Computed values

Ti4MoNi3 in Cmmm; r²SCAN; ρ: 6.89 g cm⁻³; E_coh per atom: 5.09 eV atom⁻¹; electronic density of states at the Fermi level N(EF): 0.881 per eV per atom
tripotassium arsenide (K3As) in P6_3/mmc, #194; r²SCAN+rVV10; ρ: 2.19 g cm⁻³; energy relative to competing phases: -95 meV/atom; E_coh per atom: 1.93 eV atom⁻¹; vs experiment: density = 2.14 g/cm³ (hexagonal, calculated from crystal structure)
ZnCo2MnO4 in Pm, #6; r²SCAN+U; ρ: 5.12 g cm⁻³; energy relative to competing phases: 16 meV/atom
CuAuTa2Se5 in P21/m; r²SCAN+rVV10; ρ: 8.86 g cm⁻³; energy relative to competing phases: 107 meV/atom; E_coh per atom: 4.84 eV atom⁻¹; electronic density of states at the Fermi level N(EF): 0.28 per eV per atom
NbNi2As3 in P-6m2; r²SCAN+rVV10; ρ: 7.99 g cm⁻³; energy relative to competing phases: -10 meV/atom; E_coh per atom: 4.79 eV atom⁻¹; electronic density of states at the Fermi level N(EF): 0.28 per eV per atom
Ca5GeP2 in Cmcm, #63; r²SCAN; ρ: 2.68 g cm⁻³; energy relative to competing phases: 22 meV/atom; E_coh per atom: 3.72 eV atom⁻¹; electronic density of states at the Fermi level N(EF): 0.03 per eV per atom
bismuth diselenide (BiSe2) in P2_1/m, #11, NSP calculation; r²SCAN+rVV10; ρ: 7.83 g cm⁻³; E_coh per atom: 2.90 eV atom⁻¹; electronic density of states at the Fermi level N(EF): 0.16 per eV per atom
CuAu-ordered In0.5Al0.5As; r²SCAN+rVV10; ρ: 4.80 g cm⁻³; energy relative to competing phases: 12 meV/atom; E_coh per atom: 3.60 eV atom⁻¹
perovskite gadolinium scandium oxide; r²SCAN; ρ: 6.64 g cm⁻³; E_coh per atom: 7.11 eV atom⁻¹; vs experiment: density = 6.638 g/cm³ (perovskite, from unit-cell volume)
Ge2Si3Se5 in P21; r²SCAN+rVV10; ρ: 3.97 g cm⁻³; energy relative to competing phases: 59 meV/atom; E_coh per atom: 3.93 eV atom⁻¹
CdMn3Ti2O8 in C2221; r²SCAN+U; ρ: 4.94 g cm⁻³; energy relative to competing phases: 13 meV/atom
Ni3HfO5 in P21/c; r²SCAN+U; ρ: 7.78 g cm⁻³; energy relative to competing phases: 61 meV/atom
VTeF2 in I4_1/amd, #141; r²SCAN+U; ρ: 4.24 g cm⁻³; electronic density of states at the Fermi level N(EF): 0.705 per eV per atom
BaNiTiO4 in P-1, #2; r²SCAN+U; ρ: 5.88 g cm⁻³; energy relative to competing phases: 73 meV/atom
LaIn3O6 in P2_12_12_1, #19; r²SCAN; ρ: 7.00 g cm⁻³; energy relative to competing phases: 24 meV/atom; E_coh per atom: 5.12 eV atom⁻¹
Ir2WO7 in P-1, #2; r²SCAN+rVV10; ρ: 10.38 g cm⁻³; energy relative to competing phases: 78 meV/atom; E_coh per atom: 5.80 eV atom⁻¹; electronic density of states at the Fermi level N(EF): 0.32 per eV per atom